Task: estimate the r²SCAN result for Co substituting for Al at the Σ5 (210)[001] symmetric tilt grain boundary in CsCl-type NiAl (2.73 solute atoms per nm²).
Answer: d_min(Co-Ni) 2.50 Å, d_min(Co-Al) 2.64 Å, q_Bader(Co solute) -0.28 e and additional expansion perpendicular to the boundary plane vs. the clean boundary -0.06 Å